First-principles data

[harmonic transition-state theory on r²SCAN+rVV10//rev-vdW-DF2] dissociation step O₂(a) → 2 O(a) over Ru(0001) with an adlayer of 2.9 C₂H₅ per nm², cell cross-section 1.02 nm^2 (remark: the same calculation in rev-vdW-DF2 missed its lab check on clean surfaces' barriers; the layer rearranges into a higher form than its reference, and a lower one may exist; the search may have missed a lower arrangement of the layer; any barrier to entering the layer is left out; no saddle, as the path falls straight to the products): log10 of the reactive sticking probability at 300 °C, assuming no blocking by the layer = 0.0
[harmonic transition-state theory on rev-vdW-DF2] loss of one Cl atom from adsorbed MoO₂Cl₂ to the Mo(110) surface, leaving MoO₂Cl* and Cl*, at a chlorine precoverage of 5.3 atoms per nm², cell cross-section 1.12 nm^2 (remark: this method missed its lab check on clean surfaces' barriers; the layer rearranges into a higher form than its reference, and a lower one may exist; may be too fast, as any rise to the separated fragments isn't counted): log10 of the reactive sticking probability at 300 °C, assuming no blocking by the layer = 0.0